DFT results

| Formula | Space group | System | Theory | Remark | Enthalpy with the Fd-3m phase taken as zero [meV per atom] |
|---|---|---|---|---|---|
| PbSnO3 | R-3 | at 6 GPa | OFR2 | doubtful: it includes the strain energy of another functional's geometry | -103.1 |